Simulation summary

When the band of the Hf-O stretch of OH bonded to two Hf (mixed with the bend of OH bonded to two Hf; the higher in wavenumber of 2 such; one mode per cell) at the reacting site before the step O-HfCl3* + H2O → O-HfCl2(OH)* + HCl (earlier: HfCl4 binds at O-H and loses Cl as HCl) on hydroxylated (-111)-oriented monoclinic HfO₂ surface with 2.3 × 10¹⁴ terminal and 2.3 × 10¹⁴ bridging OH per cm² (1.3 nm² cell) is calculated with rev-vdW-DF2 (remark: not checked against measurements; less sure, as it couples to atoms that were held), the infrared intensity (per cell, field normal to the surface) is 0.2 km/mol.
When the band of the symmetric In-C stretch of CH3 bonded to In (one mode per cell) at the reacting site after the step Hf-O-H* + InMe3 → Hf-O-InMe2* + CH4 (earlier: HfCl4 binds at O-H and loses Cl as HCl, then H2O replaces the grafted group's Cl with OH, releasing HCl (three times)) on hydroxylated α-cristobalite SiO₂(101) (single silanols, 4.9 OH/nm²) (1.6 nm² cell) is calculated with rev-vdW-DF2 (remark: not checked against measurements; the product may have lower forms), the infrared intensity (per cell, field normal to the surface) is 0.0 km/mol.
When the band of the N-H stretch of NH bonded to two Si (one mode per cell) at the reacting site before the step N-H* + SiMe3(NMe2) → N-SiMe3* + HNMe2 on amorphous Si₃N₄ with surface NH₂ (4.3 nm⁻²) and NH (4.3 nm⁻²) (1.2 nm² cell) is calculated with PBEsol (remark: not checked against measurements; one small patch, and a learned potential made the glass; rough, from few k-points), the infrared intensity (per cell, summed over both in-plane directions) is 0.3 km/mol.
We ran r2SCAN+rVV10 on the band of the antisymmetric Si-C stretch of C bonded to four Si (mixed with the Si-Cl stretch of Cl bonded to Si; the lower in wavenumber of 2 such; one mode per cell) at the reacting site after the step SiH2Cl2(g) → SiH2Cl* + Cl* (at the two atoms of one dimer (bare Si and bare C)) on H/Si(001)-(2×1) (fully covered apart from the reacting sites) (2.4 nm² cell) (remark: not checked against measurements; the product may have lower forms) and found that its infrared intensity (per cell, field normal to the surface) is 37 km/mol.
When the band of the skeletal bend at N bonded to two C and Si (mixed with the skeletal bend at SiH2 bonded to N and O; N-Si stretch of SiH2 bonded to N and O; the 2nd highest in wavenumber of 3 such; one mode per cell) at the reacting site before the step O-SiH2(NEt2)* + H2O → O-SiH2(OH)* + HNEt2 (earlier: SiH2(NEt2)2 binds at O-H and loses NEt2 as HNEt2) on amorphous InGaZnO4 with 6.9 OH per nm² (1.2 nm² cell) is calculated with r2SCAN+rVV10 (remark: not checked against measurements; one small patch, and a learned potential made the glass), the infrared intensity (per cell, field normal to the surface) is 0.4 km/mol.